Simulation summary

At the r2SCAN (CP2K, relaxed) level, Si hopping along Si⁰-Si³⁺-O at a Si(111)/SiO2 interface, model B (entry 28: Si-Si 2.36 Å, Si-O-Si 135°) at -2.0% strain shows a formation energy relative to the atom in crystalline Si of 2.92 eV.

At the HSE level, an atom of germanium migrating along Si(0)–Si(II)–O at the model A (001) Si–SiO2 interface (entry 47, 2.36 Å Si–Si bond, 147° Si–O–Si angle) shows a formation energy relative to the atom in crystalline Si of 3.82 eV, an energy change in the hop of -0.450 eV and a migration barrier of 0.41 eV.

According to HSE06 (VASP, on relaxed structures, hybrid on mesh: True, spin orbit: False), interfacial As migration in Si(111)/SiO2 (model A, path O-Si⁴⁺-O, site 14, Si-O-Si angles 139°, 118°) has a formation energy relative to the atom in crystalline Si of 6.06 eV.